Computed values

Within r2SCAN+rVV10//PBE0-D3(BJ), the gas-phase reaction Hf(CH3O)(MeCp)2(CH3) → Hf(HCHO)(MeCp)2 + CH4 (remark: not checked against measurements) is found to have a molar enthalpy of reaction at 298 K of 97.5 kJ mol⁻¹. A surface Ni atom (bonded to 3 Si, and to O of the adsorbate; level with the adsorbate-free surface's top heavy atom; one of 2 alike) beside reacted O3 (split into O (on Si) and 2 × O (on Ni and Si)) on bare NiSi(010), in the setting Pnma, whose b is the shortest axis (coverage 0.89 per nm²) was studied in r2SCAN ΔSCF on r2SCAN+rVV10 geometries (remark: its lab check passed, but had no case like this; the thin slab distorts; the surface is metastable, as it has a lower form; its calibration, in a metal, may not carry over; other products may be lower), where its nickel 2p3/2 electron binding energy below the Fermi level after calibration against a single experimental peak equals 852.52 eV. Within harmonic free energies on optB88-vdW//rev-vdW-DF2, NH₃/Cu(111) (surface cell area 0.9 nm²) (remark: rough, and ignores reactions) is found to have an equilibrium surface coverage at 200 °C under 10 Pa of NH₃ of 0.0 per nm², an equilibrium surface coverage at 300 °C under 10 Pa of NH₃ of 0.0 per nm² and an equilibrium surface coverage at 400 °C under 10 Pa of NH₃ of 0.0 per nm². Within PBEsol ΔSCF on r2SCAN geometries, a vacancy of Hf in HfSiO4 [I41/amd] (charge -4, atom: O with 1 Si at 1.58 Å and 1 Hf at 2.05 Å, 2.2 Å from the defect) (remark: such values missed their lab check) is found to have an E_B(O 1s) − E_B(O 1s, perfect crystal) of -2.33 eV.